Sc4Al3Cu (Im-3m) | r2SCAN | bulk modulus B0: 84 GPa
inverse perovskite Sr3SnO | PBE+D3(BJ) | bulk modulus B0: 49 GPa
tungsten dinitride (No. 187) | RPBE | bulk modulus B0: 348 GPa
Sb2STe2 (R3m) | PBE+D3(BJ) | bulk modulus B0: 42 GPa
thorite (thorium orthosilicate) | MACE-MPA-0 (machine-learned potential) | bulk modulus B0: 157 GPa
L12 YAl3 (Pm-3m) | PET-MAD-S 1.6 (machine-learned potential) | bulk modulus B0: 69 GPa
YLaSiGeO7 (No. 1) | MACE-MPA-0 (machine-learned potential) | bulk modulus B0: 111 GPa
HfWO5 (No. 26) | PET-OMat-S (machine-learned potential) | bulk modulus B0: 44 GPa
InGa4As5 (No. 44) | LDA | bulk modulus B0: 70 GPa
CdZrSb2 (No. 156) | PBEsol | bulk modulus B0: 44 GPa
TiPtSi2 (Pmn21) | PET-MAD-S 1.6 (machine-learned potential) | bulk modulus B0: 148 GPa
Mg3Cd3SeTe5 (No. 156) | MACE-MPA-0 (machine-learned potential) | bulk modulus B0: 34 GPa
HfZrN2O (No. 8) | MACE-MPA-0+D3(BJ) (machine-learned potential) | bulk modulus B0: 204 GPa
NiCuAl (P3m1) | MACE-MPA-0 (machine-learned potential) | bulk modulus B0: 131 GPa
InGaAlPAs2 (No. 9) | PET-MAD-S 1.6 (machine-learned potential) | bulk modulus B0: 66 GPa
InScN2 (No. 59) | LDA | bulk modulus B0: 208 GPa
Ga10AlInP10As2 (No. 1) | GFN1-xTB (tight binding) | bulk modulus B0: 59 GPa
InGa2AsP2 (P4mm) | PET-OMAD-S (machine-learned potential) | bulk modulus B0: 67 GPa
HfNb2CN2 (No. 164) | PET-MAD-S 1.6 (machine-learned potential) | bulk modulus B0: 264 GPa
cubic indium(III) nitride | PET-OMat-S (machine-learned potential) | bulk modulus B0: 120 GPa; vs experiment: InN (wurtzite, P63mc): bulk modulus = 125 GPa (X-ray diffraction)
Al2GaBNP3 (No. 38) | PBEsol | bulk modulus B0: 116 GPa
HfTaC2 (No. 123) | PET-OMAD-S (machine-learned potential) | bulk modulus B0: 268 GPa
Ga3Al2AsSb4 (Imm2) | PBEsol | bulk modulus B0: 56 GPa
zinc-blende cadmium(II) sulfide (No. 216) | PBEsol+D3(BJ) | bulk modulus B0: 68 GPa; vs experiment: CdS (hexagonal, P63mc): bulk modulus = 59 GPa (293 K, polycrystal average from single-crystal data)
CaSn3S4 (Pm-3m) | PBE | bulk modulus B0: 56 GPa
germanium | PBE | bulk modulus B0: 60 GPa; vs experiment: bulk modulus = 77.2 GPa
Al3InAsSb3 (No. 6) | PBEsol | bulk modulus B0: 54 GPa
Sr3AsBr3 (No. 221) | r2SCAN | bulk modulus B0: 32 GPa
GaAl2NAs2 (No. 44) | PET-OMAD-S (machine-learned potential) | bulk modulus B0: 86 GPa
InAlPBi (No. 8) | r2SCAN+rVV10 | bulk modulus B0: 56 GPa
MoSi2C3 (P3m1) | SevenNet-0 (machine-learned potential) | bulk modulus B0: 201 GPa
Al2Ga2P3As (Amm2) | GFN1-xTB (tight binding) | bulk modulus B0: 60 GPa